Simulation summary

Crystal, Space group, Functional, Remark, Energy of mixing from TiNb5Co6 and TiNb5Ni6 in the Immm structure [meV/atom]
orthorhombic TiNb5CoNi5, "Imm2, no. 44", PET-OMat-S (machine-learned potential), doubtful: the cell and its end members may not have kept one structure, 1.644